First-principles data

| Formula | Symmetry | System | Theory | Remark | Result |
|---|---|---|---|---|---|
| amorphous oxide of In and Ga in the atomic ratio 2:1 | - | Ga atom (bonded to 5 O at 1.86 to 2.09 Å), undefected host, quenched structure no. 6 | LAK on r2SCAN geometries | such values missed their lab check; a learned potential made the glass; the sign means little, as η is near 1 | ⁷¹Ga quadrupole coupling C_Q (eQV_zz/h) -10.5 MHz |
| antipolar Pbca phase of Hf$_{0.5}$Zr$_{0.5}$O$_{2}$ with Er substituted on 6.25% of the cation sites and 1.56% of the O sites vacant for charge compensation | - | lattice-matched to the polar phase's (111) plane under 0% biaxial strain, own minimum-energy orientation, cation disorder from a single Hf$_{15}$Zr$_{15}$Er$_{2}$O$_{63}$ SQS | HSE06 on r2SCAN+rVV10 geometries | not checked against measurements; 4f levels left out | offset of the highest occupied level from that of the polar Pca2_1 film, aligned at the anions -0.10 eV; CBM position referenced to the CBM of the polar Pca21 film, using anion alignment 0.05 eV |
| wurtzite indium nitride | P6$_{3}$mc | Ti incorporated on the In sublattice, defect charge +1, conc. 1E20 cm-3, w/o free-carrier scattering, directional avg. | r2SCAN + T-matrix and Boltzmann transport | this method missed its lab check on dopants that give free carriers; the defect's scattering is probably a little low | lattice thermal conductivity at 300 K with defect scattering from force-constant changes only 81.6 W/m·K |
| aluminum nitride | F$\bar{4}$3m | pure shear stress on the (111) plane in the [$\bar{1}$$\bar{1}$2] direction | DFT-r2SCAN | - | lowest phonon frequency at 14% shear strain (small-supercell wavevectors, translational modes excluded, negative if imaginary) 6.04 THz; lowest phonon frequency at 17.5% shear strain (small-supercell wavevectors, translational modes excluded, negative if imaginary) 5.60 THz |
| fluorinated monoclinic HfO$_{2}$($\bar{1}$11) surface at a F coverage of 18.3 nm⁻² | - | ligand transfer F* + AlCl(CH3)2 → Cl* + AlF(CH3)2, which hands Cl to a top Hf atom (originally bonded to 5 F and 3 O; already with 1 Cl in place of as many F), in-plane supercell area: 1.31 nm2 | ωB97M-V//r2SCAN+rVV10 | not checked against measurements; the starting surface has a lower form; the surface is metastable, as it has a lower form | energy of the most stable bound state found, relative to the separated reactants -1.94 eV |
| Ru(0001) + 1/4 ML O (hcp hollows, 2×2) | - | band of the rock of CH3 bonded to N (mixed with the antisymmetric deformation of CH3 bonded to N; the highest in wavenumber of 3 such; 4 modes per cell) at the reacting site after the step Hf(NMe2)4 → Hf(NMe2)3* + NMe2*, slab model with a cell area of 1.0 nm² | r2SCAN+rVV10 | not checked against measurements; the product may have lower forms | integrated IR absorption intensity per cell, polarised along the surface normal 5.6 km/mol |
| N on Si's site with added H near the interface of nitrided SiO2 on 4H-SiC(11-20) | - | 2.3 Å on the 4H-SiC side of interface 1 | DFT-HSE06 | one site in one model; includes a wider rearrangement of the stack; the passivant doesn't stay bonded at the defect; not checked against measurements | E$_{bind}$(H) w.r.t. H_i 6.8 Å into 4H-SiC, positive if bound, E$_{F}$ = E$_{midgap}$ of 4H-SiC 2.95 eV; binding energy (bound if positive) versus interstitial H at a depth of 6.8 Å in 4H-SiC, Fermi energy at the CBM of 4H-SiC 2.08 eV |
| tungsten diselenide | - | struck W lattice atom, 2H, PKA with 6 Se neighbours, 150 atoms, T = 0 K, r2SCAN+rVV10 lattice, direction [0.69 0.31 -1 -0.51], 31° from the closest bond vector, passing 1.3 Å from the Se atom 2.2 Å ahead | r2SCAN molecular dynamics | - | max. KE of any other atom (E$_{PKA}$ = 6.91 eV) 1.9 eV; max. KE of any other atom (E$_{PKA}$ = 11.9 eV) 3.6 eV; max. KE of any other atom (E$_{PKA}$ = 14.3 eV) 4.4 eV; max. KE of any other atom (E$_{PKA}$ = 17.2 eV) 5.4 eV; max. KE of any other atom (E$_{PKA}$ = 20.6 eV) 6.6 eV; max. KE of any other atom (E$_{PKA}$ = 24.8 eV) 8.1 eV |
| rhenium segregated at the W(001)∥TiN(001) coincidence interface | - | one solute atom per 0.80 nm², with TiN strained -0.2% and -0.2% to fit a 8:9 surface-cell match at 45° rotation | DFT-r2SCAN | not checked against measurements; an idealized interface, with no sites tried inside the TiN | ΔE$_{seg}$ for the most stable segregation site, bulk W substitutional reference (negative = attractive) -0.50 eV |
| Se_S–V_S complex with both defects in the same S plane of free-standing monolayer 2H-MoS$_{2}$ | - | - | DFT-HSE06 | - | equilibrium charge state at midgap 0.00 e; most positive stable charge state 0.00 e; smallest stable q (signed) -1 e |
| gas-phase reaction Cu(iPr-amd) + AlI$_{3}$ → CuI + Al(iPr-amd)I2 | - | iPr-amd: N,N'-diisopropylacetamidinate | ωB97X-D3(BJ) | - | Cu–N bond distance (reacting bond, first reactant) 2.02 Å; Mayer bond order of the reacting Cu-N bond in the first reactant 0.97; Hirshfeld partial charge on the Cu atom of the first reactant 0.36 e; Al–I bond length (reacting bond, second reactant) 2.43 Å; Mayer's bond order for the reacting aluminum-iodine bond in the second-listed reactant 1.29; Al Hirshfeld charge (reactant 2) 0.35 e |
| HCl* → Cl* + H* on RhAl(110) (Al/Rh-terminated) with 7.9 P/nm² preadsorbed | - | periodic surface cell of 1.01 square nanometres | harmonic transition-state theory on rev-vdW-DF2 | this method missed its lab check on clean surfaces' barriers; the layer has a lower arrangement that the search missed; the surface itself rearranges; the search may have missed a lower arrangement of the layer | base-10 logarithm of the forward reaction rate constant in s⁻¹ at 200 °C 12.0; base-10 logarithm of the forward reaction rate constant in s⁻¹ at 300 °C 12.0; base-10 logarithm of the forward reaction rate constant in s⁻¹ at 400 °C 11.9; log10 of the reactive sticking probability at 300 °C -0.1 |
| the reaction Al(N(CH3)2)3* + ZrI4* → Al(N(CH3)2)3I* + ZrI3* on Al-terminated D023-ZrAl3(110) | - | - | harmonic transition-state theory on r2SCAN+rVV10//rev-vdW-DF2 | the same calculation in rev-vdW-DF2 missed its lab check on barriers; a lower path, on which other bonds change too, may exist | base-10 logarithm of the per-site forward rate constant in s⁻¹ at 200 °C and unit coverages -5.2; base-10 logarithm of the per-site forward rate constant in s⁻¹ at 300 °C and unit coverages -2.1; base-10 logarithm of the per-site forward rate constant in s⁻¹ at 400 °C and unit coverages 0.1; log10 of the reverse reaction rate per site in s⁻¹ at unit coverages and 300 °C 4.5 |
| dissociation of adsorbed AlH(acac) into adsorbed AlH and adsorbed acac on Al/Ru-terminated RuAl(110) | - | acac: acetylacetonate | harmonic transition-state theory on rev-vdW-DF2 | this method missed its lab check on barriers; DFT didn't follow the whole path | base-10 logarithm of the forward reaction rate constant in s⁻¹ at 200 °C -3.8; base-10 logarithm of the forward reaction rate constant in s⁻¹ at 300 °C -1.2; base-10 logarithm of the forward reaction rate constant in s⁻¹ at 400 °C 0.7; log10 of the reverse reaction rate per site in s⁻¹ at unit coverages and 300 °C 7.6 |
| cubic BN (F-43m) containing 5.3×10²¹ cm⁻³ substitutional Si on N sites (6.25% site fraction) | - | regular array of uncharged dopant atoms, r2SCAN-optimized cell of the undoped host, site point group -43m, spin-orbit effects omitted | LAK on r2SCAN geometries | not checked against measurements; another form is close in energy, and other methods may prefer it; its carriers are neither clearly free nor bound | magnetic moment per impurity atom 0.99 μB; site-projected magnetic moment of Si 0.22 μB; spin moment on the atoms adjacent to Si 0.27 μB |
| elementary step PF$_{2}$* + * → PF* + F* on NiAl(100) with Al termination | - | - | harmonic transition-state theory on optB88-vdW//rev-vdW-DF2 | the same calculation in rev-vdW-DF2 missed its lab check on barriers; further bonds break past the saddle | log10 of the reverse reaction rate per site in s⁻¹ at unit coverages and 300 °C 3.6 |